Simulation summary

According to HSE06, tetragonal W2SO5 [P4mm] ([001], [110] shear strain component = +2.4%) has a mean distance to the nearest neighbour of 1.867 Å, a shortest distance from O to its first shell of neighbours of 1.694 Å and a longest distance from O to its first shell of neighbours of 1.896 Å.

According to HSE06, monoclinic Cd3Be2STe4 [Cm] ([010], [100] shear strain component = +1.5%) has a mean distance to the nearest neighbour of 2.476 Å, a shortest distance from Cd to its first shell of neighbours of 2.562 Å and a longest distance from Cd to its first shell of neighbours of 2.864 Å.

At the PBEsol level, BaNi4InO7 [F-43m] (spins tetrahedral) shows a mean distance to the nearest neighbour of 1.993 Å.

At the r²SCAN level, rhombohedral ZnO (zinc oxide) [R3m] (at the lattice parameters of MgO) shows a mean distance to the nearest neighbour of 1.972 Å and a mean distance from the Zn site to its 4 nearest neighbours of 1.972 Å.